Compound & Space group & System & Method & Remark & Result \\
\hline
BiScO3 (bismuth scandium oxide) & No. 161 & - & SevenNet-0 (machine-learned potential) & - & formation energy per atom -2.42 eV atom⁻¹ \\
Mg2LaZn2 & I4/mmm & - & DFT-r2SCAN & - & formation energy per atom -0.26 eV atom⁻¹ \\
Hf3TiSe4Te4 & P3m1 & P substituting for Se (site 3 of 4), 1 in 12 & PET-OMat-S (machine-learned potential) & doubtful: it includes the strain energy of another functional's geometry & substitution energy E_sub 1.31 eV \\
Ba2ScBiO6 (barium scandium bismuth oxide) & No. 148 & neutral Li in an interstitial position, 30 atoms per supercell & optB88-vdW & doubtful: the moment doesn't fit the electron count, so bands are partly filled on this k-mesh & total magnetic moment per cell 0.637 μB; largest single-site spin moment (m_max) 0.115 μB \\